DFT results

HfCo6Ge4Si2 (P-6m2), +2% biaxial strain in the (11-20) plane, other dimensions held / GGA-PBEsol / DOS near EF (about ±0.4 eV) 0.730 states/eV per atom / E_strained − E_unstrained 15.12 meV/atom / average in-plane stress (tensile positive) 9.428 GPa